| compound | space group | functional | result |
|---|---|---|---|
| orthorhombic Ba₃AgIn₂ | No. 65 | DFT-r2SCAN | real part of the dielectric function at 633 nm -4.2; imaginary part of the dielectric constant at a wavelength of 633 nm 14 |
| tetragonal Y₂VIr₄Si₃ | No. 115 | DFT-r2SCAN | formation energy from the elements -1.1 eV/atom |
| Mg6CuGa | I4/mmm | DFT-r2SCAN | plasma energy ħω_p 7.04 eV; root mean square (RMS) electron velocity on the Fermi surface 10.4 ×10⁵ m/s; ρ0λ product 10.7 ×10⁻¹⁶ Ω m²; plasma frequency along the direction where it is lowest 6.93 eV; ħω_p (max) 7.25 eV; resistivity–mean free path product along the best axis 10.2 ×10⁻¹⁶ Ω m² |
| IrInSn2 | Cmcm | DFT-r2SCAN | absorption cross section per particle volume (C_abs/V) for a small sphere immersed in water, 400 to 700 nm 9.9 μm²/μm³; absorption cross section per particle volume (C_abs/V) for a small sphere immersed in water, 700 to 1350 nm 3.3 μm²/μm³ |